DFT results

Q: What does r2SCAN give for Ti2Ni3Zn (P-3m1, No. 164)?
A: The shear modulus is 58 GPa and the Young's modulus is 155 GPa.

Task: estimate the PBEsol result for Sc5O2 (C2/m, No. 12).
Answer: shear modulus 42 GPa and Young's modulus 111 GPa

Task: estimate the r2SCAN+rVV10 result for LaRh6Sb4 (P-6m2, No. 187).
Answer: shear modulus 53 GPa and Young's modulus 143 GPa

Task: estimate the r2SCAN result for NiAlGe (F-43m, No. 216).
Answer: shear modulus 59 GPa and Young's modulus 155 GPa